Q: What does MS2 give for KTlF4 in I4/mcm?
A: The computed smallest direct gap is 2.720 eV.

Q: What does DFT (PBEsol) give for Sr2HfTiO6 in P4/mmm (at 3 GPa)?
A: The lattice constant a is 5.610 Å, the lattice constant c is 3.997 Å, the density is 6.569 g/cm³ and the mean distance to the nearest neighbour is 2.126 Å.

Task: estimate the GLLB-SC result for AlN in F-43m (-1% biaxial strain in the (111) plane).
Answer: electron effective mass 0.41 electron masses

Q: What does DFT (PBE) give for CuSn3O4 in P4mm (at 3 GPa)?
A: The lattice constant a is 5.398 Å, the lattice constant c is 4.554 Å, the density is 6.053 g/cm³, the mean distance to the nearest neighbour is 2.062 Å and the mean distance from the Cu site to its 4 nearest neighbours is 1.959 Å.

Task: estimate the MACE-MPA-0 (machine-learned potential) result for ZrW4N5 in I4/m.
Answer: formation energy -0.38 eV per atom

Q: What does DFT (PBEsol) give for Pd3Ir in Pm-3m (remark: without LO-TO splitting)?
A: The highest zone-center phonon is 232 cm⁻¹.

Task: estimate the DFT (PBE) result for Tl2MnGeTe4 in I-42m.
Answer: magnetic moment 0.00 μB per atom

Task: estimate the MS2 result for MnAs in P63/mmc (started as wurtzite) (remark: not the ground state).
Answer: density of states within about 0.2 eV of the Fermi level 0.617 states/eV per atom, mean Fermi velocity 4.407 10⁵ m/s, spin polarisation near the Fermi level -4.08 % and largest spin moment on one atom 3.652 μB
Measurements on it find an ordered moment of 3.4 μB (NiAs type, for Mn).

Task: estimate the DFT (r2SCAN) result for NiPt2P2O10 in P21/c.
Answer: largest spin moment on one atom 1.680 μB

Q: What does vdW-DF-cx give for β′-CuZn (-2.4% biaxial strain in the (110) plane)?
A: The density of states within about 0.2 eV of the Fermi level is 0.234 states/eV per atom, the mean Fermi velocity is 13.26 10⁵ m/s, the energy relative to the unstrained cell is 14.52 meV/atom and the mean in-plane stress, positive in tension is -8.086 GPa.

Task: estimate the DFT (LDA) result for ZrGeO4 in I-4m2.
Answer: electron effective mass 0.60 electron masses

Task: estimate the DFT (r2SCAN) result for Sr3HfTi2O9 in P4/mmm.
Answer: volume 12.7 Å³ per atom